Calculated properties

PBEsol+D4 gives Ca₃SeC₃ (No. 65) (+1.5% axial strain along [010] at fixed cross-section) a calculated energy gap of 0.33 eV.
HISS predicts that ZrRu2Sn (Fm-3m) (+1% biaxial strain in the (001) plane, other dimensions held) (remark: doubtful) has a calculated energy gap of 0.74 eV.
evGW0@r²SCAN gives CdZn₂S₃ (No. 119) (-1.5% equibiaxial strain in (001)) a calculated energy gap of 3.03 eV.
HSE06 predicts that La2ScInN (P4/mmm) has a calculated energy gap of 0.00 eV.
PBEsol gives Li₃AuCl₄ (No. 160) a calculated energy gap of 1.60 eV.
LDA gives VSnS2Se2 (P-3m1) (on the lattice of NbSnS2Se2) a calculated energy gap of 0.00 eV.
PBEsol gives B-V₂O₅ (No. 15) (sheared by +3% between the [001] and [010] axes) a calculated energy gap of 1.33 eV. In experiments on unstrained V2O5 (Pmmn), the band gap is 2.2 eV.
r²SCAN predicts that Sc₃CuGaAl₂Ge₂ (No. 38) has a calculated energy gap of 0.00 eV.